Computed values

HfZr$_{2}$Fe$_{6}$Al$_{3}$ intermetallic (Immm) by PBEsol → net magnetic moment 0.2 μB/atom
wolframite-type GaO$_{4}$Ta by Hartree-Fock+SOC → bulk modulus 253 GPa
ordered In$_{0.5}$Al$_{0.5}$Se (C2/c), (001)-oriented surface, film 22.1 angstroms in thickness by LAK → calculated band gap 1.2 eV
iron rhodium arsenide FeRhAs$_{2}$ (Pmn2$_{1}$) by HSE06 → calculated band gap 0.0 eV
ordered Hg$_{0.2}$Zn$_{0.8}$Se$_{0.6}$S$_{0.2}$Te$_{0.2}$ (Pm) by Stillinger-Weber (force field) → transverse speed of sound in a polycrystal 2.107 km/s, elastic Debye temperature 243.7 K
ordered Hf$_{0.4}$Zr$_{0.6}$N (I4/mmm), neutral missing nitrogen atom (next to 1 Hf and 5 Zr), 50 atoms per supercell by r2SCAN → density of states within about 0.4 eV of the Fermi level 0.303 states/eV per atom
SrTcO3 (C2/m), (100) surface, 12.2 Å film by HSE06 → electron affinity 2.5 eV
ordered Mg$_{0.25}$Cd$_{0.75}$Te (I$\bar{4}$2m), neutral missing cadmium atom (site 2 of 2), 32 atoms per supercell by AM05 → calculated widest gap near the Fermi level 1.251 eV, calculated gap between filled and empty levels 0.000 eV
lithium thallium aluminum selenide Li$_{2}$TlAlSe$_{4}$ (I$\bar{4}$), neutral selenium antisite on the lithium site (site 1 of 2), 40 atoms per supercell by PBEsol (remark: doubtful) → calculated widest gap near the Fermi level 0.456 eV
Ti$_{2}$Nb$_{5}$Mo intermetallic (I4/mmm) by PBEsol → density of states within about 0.4 eV of the Fermi level 1.444 states/eV per atom, elastic constant C11 203.3 GPa, elastic constant C12 178.1 GPa, elastic constant C13 132.1 GPa, elastic constant C33 220.1 GPa, elastic constant C44 -13.74 GPa
PdNiIn3 (P-3m1), (10-10) surface, 7.7 Å film by HSEsol → density of states within about 0.2 eV of the Fermi level 0.350 states/eV per atom
Ca4Sn2N, (001) film, about 7 Å thick (on the ordered crystal's own axes) by HSE06 → density of states within about 0.2 eV of the Fermi level 0.489 states/eV per atom
C38-type AlGeMn, gallium-for-aluminum substitution, 1 in every 8 substituted by r2SCAN → density of states within about 0.4 eV of the Fermi level 0.361 states/eV per atom, spin polarisation near the Fermi level 29.48 %, net spin moment of the cell 19.09 μB, largest spin moment on one atom 2.640 μB
strontium vanadium nitride Sr$_{2}$VN$_{3}$ (C2/c), tin-for-vanadium substitution, 1 in every 4 substituted by r2SCAN → lattice constant a 5.752 Å, lattice constant b 11.13 Å, lattice constant c 12.39 Å, mean distance from the doped site to its 4 nearest neighbours 2.046 Å, change in volume per atom 2.970 %
B$_{2}$KO$_{6}$Sb (R$\bar{3}$), phosphorus-for-antimony substitution, 1 in every 4 substituted by rMS-RPBEl (remark: doubtful: it includes the strain energy of another functional's geometry) → substitution energy -0.4 eV
ordered Cd$_{0.25}$Hg$_{0.5}$Zn$_{0.25}$S (R3m), neutral missing sulfur atom (next to 3 Cd and 1 Hg), 32 atoms per supercell by r2SCANh → calculated widest gap near the Fermi level 1.594 eV, calculated gap between filled and empty levels 1.594 eV